| Formula | Symmetry | Case | Method | Remark | Result |
|---|---|---|---|---|---|
| OH-terminated m-ZrO₂(-111) (4.5 bridging OH nm⁻²) | - | C atom (bonded to O and Ru; one of 3 alike) of intact adsorbed tricarbonyl(1,3-cyclohexadiene)ruthenium, at a coverage of 0.75/nm² | HSE06 ΔSCF on r2SCAN+rVV10 geometries | not checked against measurements | core-level C 1s binding-energy shift (relative to C bonded to O and Ru in gaseous Ru(chd)(CO)3) -0.55 eV |
| CH₃CH₂OH* → CH₃CH₂O* + H* on Mo(110) precovered with 1.8 CH₂CHCHCH₂/nm² | - | 1.12 nm² surface supercell | RPBE//rev-vdW-DF2 | the layer has a lower arrangement that the search missed; any barrier to entering the layer is left out | ETS − E(gas-phase reactant) 0.38 eV |
| Ga₂O₃ | #167 | corundum-type, [10-10] tensile loading, remaining stresses kept at zero | DFT-r2SCAN | - | effective elastic modulus of the slowest sound wave at tensile strain ε = 8.8% 14.7 GPa |
| RuCl₄* + Al* → RuCl₃* + AlCl* on RuAl(100) (Al termination, precovered with 14.9 Al per nm²) | - | 1.07 nm² surface supercell | harmonic transition-state theory on r2SCAN+rVV10//rev-vdW-DF2 | the same calculation in rev-vdW-DF2 missed its lab check on clean surfaces' barriers; an adsorbed state may be short-lived; the layer is metastable; the barrier may be too low, as DFT didn't follow the whole path; only an estimate, as no saddle converged; may be too fast, as any rise to the separated fragments isn't counted; further bonds break past the saddle | log10 of the forward rate constant in site⁻¹ s⁻¹ at 200 °C and unit coverages 2.4; log10 of the forward rate constant in site⁻¹ s⁻¹ at 300 °C and unit coverages 4.2; log10 of the forward rate constant in site⁻¹ s⁻¹ at 400 °C and unit coverages 5.6 |
| hexagonal La2O3 | P-3m1 | Al on La's site next to Sr on La's site, charge -1 | DFT-r2SCAN | such values missed their lab check | O 1s EB(defective) − EB(pristine) in the initial-state picture for an atom 1.3 Å from the defect centre -0.13 eV; O 1s EB(defective) − EB(pristine) in the initial-state picture for an atom 1.7 Å from the defect centre -0.15 eV; ΔEB(O 1s) relative to the perfect crystal (initial state, mean of 2 atoms 2.9 Å from the defect centre) -0.01 eV; ΔEB(O 1s) relative to the perfect crystal (initial state, mean of 2 atoms 3.0 Å from the defect centre) -0.24 eV; ΔEB(O 1s) relative to the perfect crystal (initial state, mean of 2 atoms 3.4 Å from the defect centre) -0.17 eV; oxygen 1s initial-state chemical shift in binding energy, referenced to the perfect lattice and averaged over the 2 atoms in the lower-valued of 2 distinct sets lying 4.3 Å from the centre of the defect -0.41 eV |
| α-cristobalite SiO2(101) with 4.9 single silanols per nm² | - | surface O atom (bonded to Si, and to Al of the adsorbate; 0.3 Å below the adsorbate-free surface's top heavy atom) beside the adsorbed product of the step O-AlMe(OiPr)* → O-AlHMe* + Me2C=O (earlier: AlMe2(OiPr) monomer binds at O-H and loses Me as CH4), coverage 0.61 per nm² | HSE06 ΔSCF on r2SCAN+rVV10 geometries | its lab check passed, but had no case like this; the product may have lower forms | O 1s binding energy (referenced to the vacuum level of the adsorbate-free surface, calibrated to one measured line) 536.65 eV; O 1s binding energy shift relative to the substrate peak -1.30 eV |
| trigonal YOF | - | carbon-for-yttrium substitution (C(Y)) | DD-RSH-CAM | - | nearest-neighbour C–O distance, charge state -4 1.33 Å; C displacement from the ideal lattice site, charge state -4 2.03 Å; nearest-neighbour C–O distance, charge state -5 1.61 Å; C displacement from the ideal lattice site, charge state -5 2.27 Å |
| cassiterite (SnO₂) | - | technetium-for-tin substitution (Tc(Sn)), minimum-energy configuration at every charge state | DD-r2SCAN | the supercell may bias an open shell's anisotropy; not checked against measurements | rate of change of formation energy with (001) in-plane biaxial tensile strain at charge 0 42 meV/%; dE_f/dε (uniaxial stress ∥ [100], tensile ε > 0, q = 0) 8 meV/% |